formula; space group; case; functional; remark; result
amorphous indium gallium zinc oxide with an atomic ratio of In:Ga:Zn = 1:4:1; -; Zn atom (bonded to 4 O at 1.90 to 2.19 Å), pristine, quenched model 7; LAK on r²SCAN geometries; "such values missed their lab check; a learned potential made the glass"; ⁶⁷Zn NQCC (C_Q) 38.1 MHz
HfO2; Pca21; Si on Hf's site next to interstitial H, charge 0, spin 1/2, about C1 symmetry, nucleus: H with 1 O at 1.00 Å and 1 Hf at 2.57 Å, part of the defect, 1.88 Å from the atom with the most spin; PBEsol on HSE06 geometries; "this charge is never the stable one; the electron may be partly the host's own"; "A_iso(¹H) 18.4 MHz; axial component b of the ¹H hyperfine tensor (with A∥ = a + 2b) 32.1 MHz; net spin within the atom's Voronoi cell 0.210 electrons"
bare TiN(100); -; "F atom (bonded to C, and to Ti of the surface; one of 2 alike) of intact adsorbed hexafluorobutadiene, coverage 0.86 per nm²"; PBEsol ΔSCF on r²SCAN+rVV10 geometries; "not checked against measurements; partly dissociated, with a bond stretched by over 18%; at best metastable, as a reacted form is lower"; core-level F 1s binding-energy shift (relative to F bonded to C in gaseous C4F6, which has several such atoms, after adding the adsorbate-free surface's work function) -6.44 eV
a 4-atom Au cluster on bare RuO2(110); -; lowest heaped or upright form; DFT (PBEsol); the slab's magnetism may be an artefact; "min. d(Au–Au), intracluster 2.57 Å; min. distance to a surface oxygen atom 2.05 Å; qB(cluster) 0.63 e; total Hirshfeld spin moment of the cluster 0.0 μ_B; cluster–support adhesion energy, E_adh (gas-phase cluster fixed in the adsorbed geometry as reference, positive for binding) 4.69 eV"
gas-phase dissociation PtMe3(NH2)⁺ → PtMe3⁺ + NH2; -; -; ωB97M-V//ωB97X-D3(BJ); not checked against measurements; 0 K dissociation energy 1.48 eV
baddeleyite (ZrO2); -; Si_Zr–V_O, defect charge -1, S = 1/2, O position (3 × Zr, d_avg = 2.09 Å), ~C1 point symmetry; r²SCAN on HSE06 geometries; -; "combined contribution of all oxygen atoms to the net spin magnetisation 0.25 electrons; combined contribution of all silicon atoms to the net spin magnetisation 0.48 electrons; combined contribution of all zirconium atoms to the net spin magnetisation 0.27 electrons"
TiCpCl3 adsorbed on Si-terminated C54-TiSi2(111) precovered with 5.1 I per nm²; -; in-plane cell area 1.36 nm²; RPBE//rev-vdW-DF2; the same calculation in rev-vdW-DF2 missed its lab check on clean surfaces; "ΔE_ads (negative for stable adsorption) 0.49 eV; change in adsorption energy relative to the clean surface (positive = weaker binding) 0.12 eV"
(110) CuCl; -; ligand transfer Cl* + CH3COOH → CH3COO* + HCl, which hands CH3COO to a top Cu atom (originally bonded to 3 Cl), surface area of 1.60 nm² per cell; rev-vdW-DF2//r²SCAN+rVV10; "r2SCAN+rVV10 missed its lab check on barriers; no saddle was found; the ligand ends on another atom; the product has a lower form; the whole slab distorted, so it may not be the real surface"; Ea from the adsorbed state 1.43 eV
an adatom of Au on free-standing monolayer WSi2N4; -; -; hybrid DFT (HSE06); such values missed their lab check; "donor level (0/+) above Ev -0.16 eV; donor ionization energy (0/+) 2.80 eV; position of the +1/0 defect transition level relative to E_vac -5.64 eV; acceptor ionization energy (−/0) 1.29 eV; acceptor level (−/0) below Ec 1.35 eV; position of the 0/-1 defect transition level relative to E_vac -4.19 eV"
amorphous In-Ga-Zn oxide (In:Ga:Zn = 2:1:3); -; "O atom (bonded to 2 In and 2 Zn; 3.20 Å from the defect) at an O vacancy with one H 3.6 Å away (charge -1; as H on metal; the missing O was bonded to 1 In, 2 Ga and 1 Zn; the metals nearest to the vacant site are Ga at 1.3 Å, In at 1.7 Å, Zn at 2.7 Å, Ga at 3.1 Å and Zn at 3.3 Å)"; DFT (r2SCAN); "not checked against measurements; a learned potential made the glass; metals trap two of the electrons, and in HSE06 such forms are almost never as stable as charge +1; without the cell's charged background, about 0.2 eV higher per unit of positive charge; with the core hole its sign may differ"; "initial-state contribution to the O 1s binding energy shift from the average over O atoms in the defect-free film 0.10 eV; initial-state oxygen 1s core-electron binding energy minus that of the same atom without the defect -0.26 eV"
the product complex of the gas-phase ligand exchange WH(O)2Cl + SiH4 → WH2(O)2 + SiH3Cl; -; singlet; ωB97X-D3(BJ); -; "entropy with respect to the infinitely separated reactants (298 K, 1 bar) -128.6 J/(mol K); net Hirshfeld charge on the first reactant moiety -0.12 e"
single C atom adsorbed on Mo(100); -; -; DFT (PBEsol); probably depends on the cell's size; "shortest interatomic distance to Mo at the top of the lowest hopping barrier 1.96 Å; adatom height at the transition state of the easiest hop, relative to the clean surface's outermost atom 0.35 Å; Bader charge at the saddle point for the most favorable hop -1.15 e; absolute value of the Hirshfeld-projected spin moment on the adatom, easiest-hop TS 0.00 μ_B"